Simulation summary

Task: estimate the rev-vdW-DF2 result for the reaction CH3CH(CH3)NCC* → CH3CH(CH3)N* + C2* on Co/Si-terminated CoSi2(110) (remark: not checked against measurements).
Answer: reaction energy at infinite separation of the adsorbed species -0.35 eV